Calculated properties

Q: What does r2SCAN+rVV10 give for Fe on the Ta site (Fe_Ta) (site 1 of 2) in 6R-TaS₂ (1/8 substitution)?
A: The density of states within about 0.4 eV of the Fermi energy is 0.401 states/eV per atom.

Task: estimate the PBEsol result for Ta on the Sc site (Ta_Sc) in YScCu₂Ga₂ (P3̄m1) (1/6 substitution).
Answer: density of states within about 0.4 eV of the Fermi energy 0.585 states/eV per atom

Task: estimate the r2SCAN+SOC result for Ti5Ge (C2/m).
Answer: density of states within about 0.4 eV of the Fermi energy 1.131 states/eV per atom

Task: estimate the r2SCAN result for Mg substituting for Ti in Ti4Ir7Si6 (Im-3m) (1 in 8).
Answer: density of states within about 0.4 eV of the Fermi energy 0.296 states/eV per atom

Q: What does r2SCAN give for Fe substituting for Cu in TiNi4Cu (F-43m) (1 in 4)?
A: The density of states within about 0.4 eV of the Fermi energy is 0.794 states/eV per atom, the spin polarization near the Fermi level is -29.88 %, the net spin magnetic moment per cell is 5.806 μB and the largest atomic spin magnetic moment is 3.277 μB.

Q: What does LDA give for P on the Ge site (P_Ge) in Y₆Ge₂SnSe₃ (P1̄) (1/6 substitution)?
A: The density of states within about 0.4 eV of the Fermi energy is 0.248 states/eV per atom.

Task: estimate the r2SCAN+SOC result for Zn substituting for Ge in V6IrGe (Pm-3) (1 in 4).
Answer: density of states within about 0.4 eV of the Fermi energy 0.910 states/eV per atom

Task: estimate the HISS result for Ti₃GaCN (P3̄m1).
Answer: density of states within about 0.4 eV of the Fermi energy 0.311 states/eV per atom

Task: estimate the r2SCAN result for a neutral vacant As site (Va_As) in Y₄BiAsTe₂ (P2/m) (32-atom supercell).
Answer: density of states within about 0.4 eV of the Fermi energy 0.444 states/eV per atom

Task: estimate the PBEsol result for a neutral Hf-on-Nb antisite (Hf_Nb) (site 2 of 3) in HfNb₆AlC₄ (P6̄m2) (48-atom supercell).
Answer: density of states within about 0.4 eV of the Fermi energy 0.462 states/eV per atom

Task: estimate the PBEsol result for HfTaRu₂ (Fm3̄m).
Answer: density of states within about 0.4 eV of the Fermi energy 0.925 states/eV per atom

Task: estimate the r2SCAN result for a neutral vacant Ca site (Va_Ca) in CaMg₄Ag₂ (P4₂/mnm) (28-atom supercell).
Answer: density of states within about 0.4 eV of the Fermi energy 0.384 states/eV per atom